Crystal  Case  Theory  Remark  ETS(covered) − ETS(clean), both relative to the gas phase [eV]
the reaction Si3H8* + Cl* → SiH3SiH2SiH2* + HCl* on Si-terminated tetragonal WSi2(112) precovered with 8.0 Cl per nm²  1.24 nm² cell  RPBE//rev-vdW-DF2  the layer has a lower arrangement that the search missed; the barrier may be too high, as the path starts above the reactants' lowest state; the surface itself rearranges; the layer rearranges into a higher form than its reference, and a lower one may exist; may include a further rebuilding of the surface  2.36
H2* dissociation to 2 H* on the Mo(110) surface covered with 2.3 EtCp per nm²  lateral cell area: 1.75 nm²  rev-vdW-DF2  this method missed its lab check on clean surfaces' barriers; the saddle has no imaginary mode on a rigid slab; the saddle is mainly another motion than the bond's breaking; the clean surface's cell may differ in width  0.17
HCl* decomposition into Cl* and H* on the Al-terminated (110) surface of Al3Ta precovered with 9.3 C atoms per nm²  lateral cell area: 1.4 nm²  rev-vdW-DF2  this method missed its lab check on clean surfaces' barriers; the layer has a lower arrangement that the search missed; the barrier may be far too high, as the path may not begin at the reactant's lowest pose; the surface itself rearranges; the layer rearranges into a higher form than its reference, and a lower one may exist; the search may have missed a lower arrangement of the layer; may include a further rebuilding of the surface  0.22
the reaction H2* + Cl* → HCl* + H* on Si-terminated tetragonal MoSi2(112) precovered with 8.1 Cl per nm²  1.24 nm² cell  rev-vdW-DF2  this method missed its lab check on clean surfaces' barriers; the layer has a lower arrangement that the search missed; the surface itself rearranges; the layer rearranges into a lower form than its reference; may include a further rebuilding of the surface  1.34
reaction Ir(hfac)(CO)2* + O* → Ir(CF3C(O)CC(CF3)O)(CO)2* + OH* on Ir(211) precovered with 5.5 O per nm²  1.82 nm² cell, hfac: hexafluoroacetylacetonate  r²SCAN+rVV10//rev-vdW-DF2  the same calculation in rev-vdW-DF2 missed its lab check on clean surfaces' barriers; the layer rearranges into a higher form than its reference, and a lower one may exist; the search may have missed a lower arrangement of the layer; the clean surface's cell may differ in width  2.36
the reaction HCOOH* → CHOH* + O* on Ru(0001) precovered with 1.3 cod per nm²  1.59 nm² cell, cod: 1,5-cyclooctadiene  rev-vdW-DF2  this method missed its lab check on clean surfaces' barriers; the clean surface's cell may differ in width  0.13
SiH3Cl(a) → SiH2Cl(a) + H(a) on Si-terminated Mo3Si(110) predosed to a coverage of 17.0 O atoms/nm²  lateral cell area: 1.35 nm²  r²SCAN+rVV10//rev-vdW-DF2  the same calculation in rev-vdW-DF2 missed its lab check on clean surfaces' barriers; the layer has a lower arrangement that the search missed; the surface itself rearranges; counts from the reactant's rearranged layer; the top may be too high, as its layer is in a higher form than the reactant's; the search may have missed a lower arrangement of the layer; may include a further rebuilding of the surface; only an estimate, as no saddle converged; it binds differently on the clean surface  5.76
the reaction Rh(EtCp)(cod)* → Rh(cod)* + (EtCp)* on Rh(211) precovered with 7.9 NH per nm²  1.78 nm² cell, cod: 1,5-cyclooctadiene  RPBE//rev-vdW-DF2  the clean surface was searched harder than the layer; only an estimate, as no saddle converged; it binds differently on the clean surface  2.57